First-principles data

Crystal	Symmetry	Case	Method	Remark	Elastic Debye temperature [K]
RuPd4NiSi3	#38	-	DFT (PBEsol)	-	305.6
Ba2FeTaO6	#123	ordering with P4/mmm symmetry, 67% of pairs unlike	PET-OMat-S (machine-learned potential)	not the ground state	469.6
SiSn	Pnnm	-	SevenNet-0 (machine-learned potential)	-	215.8
SrLaVO4	#107	-	SevenNet-0 (machine-learned potential)	-	439.7
Cu2AuIn4	#12	-	DFT (r2SCAN)	-	214.1
In3GaP4	#121	-	DFT (r2SCAN)	-	334.5
ZnAlPSe	#160	-	WC	-	369.4
PbTaNO2	#123	-	DFT (r2SCAN)	-	463.4
CaSbO3	C2/m	on the lattice of SrSbO3	hybrid DFT (HSE06)	-	432.3
TaV2Ni6Hg3	#65	-	DFT (r2SCAN)	-	296.7
BaVO3	#11	at the lattice parameters of SrVO3	DFT (PBEsol)	-	254.3
Al5As4Sb	#82	-	DFT (r2SCAN)	-	379.5
Y4Co2Sn5	#12	-	DFT (PBEsol)	-	287.4
ScPtPd2	#123	-	hybrid DFT (HSE06)	-	331.7
RaSrSTe	#160	at the lattice parameters of BaSrSTe	DFT (PBEsol)	-	206.9
MgHgGe2As4	#82	-	DFT (r2SCAN)	-	265.1
ZnGaSnSb3	#44	-	DFT (r2SCAN)	-	236.9
Zr2TaC2	#15	-	DFT (r2SCAN)	-	519.9
Ta4Ga3Al	#25	-	DFT (r2SCAN)	-	334.0
PtSi2	#58	-	DFT (r2SCAN)	-	393.4
SrAu2	P6/mmm	-	vdW-DF	-	138.6
KAlTe2	I4/mcm	-	SevenNet-l3i5+D3(BJ) (machine-learned potential)	-	183.9
ScB4As5	#82	-	GFN1-xTB (tight binding)	-	335.5
K5AgO2Te	#123	-	hybrid DFT (HSE06)	-	208.2
CrGeAl2	#139	-	PET-OMat-S (machine-learned potential)	-	419.5
Nd2MnIr2	#12	-	PET-OMat-S (machine-learned potential)	doubtful	190.0
Ta5WNb6	#71	-	DFT (r2SCAN)	-	263.9
Zn2MnPN4	Amm2	-	DFT (PBEsol)	-	611.3
CoNiSn	#216	-	DFT (PBEsol)	not the ground state	238.7
Sr2CdH6	#164	-	DFT (r2SCAN)	-	397.6
KInBiH	P3m1	-	r²SCAN+rVV10	-	178.8
GdRhGa	#12	-	PET-OMat-S (machine-learned potential)	-	215.9